Computed values

r²SCAN+rVV10 predicts that MgCrO4 in Cmcm (partner: Ag(111), face: (1 1 2)) has a DFT (r2SCAN+rVV10) work of adhesion to the silver (111) surface of 0.67 J/m², a ratio of work of adhesion to work of cohesion for the interface with Ag(111) (DFT, r2SCAN+rVV10) of 0.28 and an interfacial energy γ with the silver (111) surface calculated using r2SCAN+rVV10 of 1.21 J/m².

r²SCAN+rVV10 predicts that orthorhombic CaHfO3 in Pnma (partner: Ag(111), face: (0 1 0)) has a DFT (r2SCAN+rVV10) work of adhesion to the silver (111) surface of 0.94 J/m² and a ratio of work of adhesion to work of cohesion for the interface with Ag(111) (DFT, r2SCAN+rVV10) of 0.40.

r²SCAN+rVV10 predicts that dolomite-type BaTi(BO3)2 in R-3, #148 has a DFT (r2SCAN+rVV10) work of adhesion to the silver (111) surface of 0.55 J/m², an interfacial energy γ with the silver (111) surface calculated using r2SCAN+rVV10 of 1.42 J/m² and a ratio of work of adhesion to work of cohesion for the interface with Ag(111) (DFT, r2SCAN+rVV10) of 0.23.

r²SCAN+rVV10 gives Ba3MgTaNbO9 in P3m1 (partner: Ag(111), face: (0 1 1)) a DFT (r2SCAN+rVV10) work of adhesion to the silver (111) surface of 0.82 J/m² and a ratio of work of adhesion to work of cohesion for the interface with Ag(111) (DFT, r2SCAN+rVV10) of 0.35.

r²SCAN+rVV10 predicts that La3GaO6 in Cmc21, #36 has a DFT (r2SCAN+rVV10) work of adhesion to the silver (111) surface of 0.71 J/m², an interfacial energy γ with the silver (111) surface calculated using r2SCAN+rVV10 of 1.52 J/m² and a ratio of work of adhesion to work of cohesion for the interface with Ag(111) (DFT, r2SCAN+rVV10) of 0.30.

r²SCAN+rVV10 gives Y3GaO6 in Cmc21, #36 a DFT (r2SCAN+rVV10) work of adhesion to the silver (111) surface of 0.79 J/m².

r²SCAN+rVV10 predicts that Hf3SnO8 in P2, #3 has a DFT (r2SCAN+rVV10) work of adhesion to the silver (111) surface of 1.05 J/m² and a ratio of work of adhesion to work of cohesion for the interface with Ag(111) (DFT, r2SCAN+rVV10) of 0.45.

r²SCAN+rVV10 predicts that Cs2GeO2Se in P-1, #2 has a DFT (r2SCAN+rVV10) work of adhesion to the silver (111) surface of 0.42 J/m², an interfacial energy γ with the silver (111) surface calculated using r2SCAN+rVV10 of 1.00 J/m² and a ratio of work of adhesion to work of cohesion for the interface with Ag(111) (DFT, r2SCAN+rVV10) of 0.18.